Simulation summary

| Formula | Symmetry | Functional | Result |
|---|---|---|---|
| CrSbSe3 | P21/m, No. 11 | r2SCAN+rVV10 | V_zz at the Cr nucleus 0.74 ×10²¹ V/m²; EFG asymmetry (Cr) 0.74; absolute value of eQV_zz/h at the chromium nucleus 2.68 MHz; position of the highest-frequency peak in the chromium NQR spectrum 1.46 MHz; V_zz at the Sb nucleus -12.1 ×10²¹ V/m²; EFG asymmetry (Sb) 0.27 |
| C3H6N2O | I41/a, No. 88 | r2SCAN+rVV10 | V_zz at the O nucleus -11.6 ×10²¹ V/m²; EFG asymmetry (O) 0.91; absolute value of eQV_zz/h at the oxygen nucleus 7.21 MHz; position of the highest-frequency peak in the oxygen NQR spectrum 1.94 MHz; V_zz at the N nucleus -8.74 ×10²¹ V/m²; EFG asymmetry (N) 0.25 |
| AlCuNiZn | P4mm, No. 99 | r²SCAN | V_zz at the Al nucleus 0.21 ×10²¹ V/m²; EFG asymmetry (Al) 0.00; absolute value of eQV_zz/h at the aluminum nucleus 0.760 MHz; position of the highest-frequency peak in the aluminum NQR spectrum 0.228 MHz |
| Al3Cu2FeScZr2 | Amm2, No. 38 | r²SCAN | V_zz at the Sc nucleus -3.03 ×10²¹ V/m²; EFG asymmetry (Sc) 0.17; absolute value of eQV_zz/h at the scandium nucleus 16.1 MHz; position of the highest-frequency peak in the scandium NQR spectrum 3.44 MHz; V_zz at the Zr nucleus -4.67 ×10²¹ V/m²; EFG asymmetry (Zr) 0.06 |
| Na4LiBiO5 | C2/m | r²SCAN | V_zz at the Li nucleus 0.42 ×10²¹ V/m²; EFG asymmetry (Li) 0.49; absolute value of eQV_zz/h at the lithium nucleus 0.410 MHz; position of the highest-frequency peak in the lithium NQR spectrum 0.213 MHz; V_zz at the Bi nucleus 51.2 ×10²¹ V/m²; EFG asymmetry (Bi) 0.12 |
| Ga3SnZn3 | P63/mmc, No. 194 | r²SCAN | V_zz at the Zn nucleus -1.76 ×10²¹ V/m²; EFG asymmetry (Zn) 0.71; absolute value of eQV_zz/h at the zinc nucleus 5.18 MHz; position of the highest-frequency peak in the zinc NQR spectrum 1.44 MHz; V_zz at the Ga nucleus -5.39 ×10²¹ V/m²; EFG asymmetry (Ga) 0.87 |
| Al4Au2SiY | P4/nmm, No. 129 | r²SCAN | V_zz at the Si nucleus -0.93 ×10²¹ V/m²; EFG asymmetry (Si) 0.00 |
| Nb5Ge2Sb | I4/mcm | r²SCAN | V_zz at the Ge nucleus 6.98 ×10²¹ V/m²; EFG asymmetry (Ge) 0.39; absolute value of eQV_zz/h at the germanium nucleus 33.1 MHz; position of the highest-frequency peak in the germanium NQR spectrum 5.44 MHz; V_zz at the Sb nucleus 8.07 ×10²¹ V/m²; EFG asymmetry (Sb) 0.00 |